Simulation summary

| Formula | Space group | Method | Remark | Formation energy [eV/atom] |
|---|---|---|---|---|
| BeGeAs2 | R3m, #160 | PW91 | doubtful: it includes the strain energy of another functional's geometry | -0.12 |
| L12 TaCo3 | Pm-3m | r²SCAN | - | -0.08 |
| Sn2Si3CGe4 | Cm, #8 | PET-MAD-S 1.6 (machine-learned potential) | - | 0.25 |
| Pb4TeS3 | Pm-3m | GGA-PBEsol | - | -0.43 |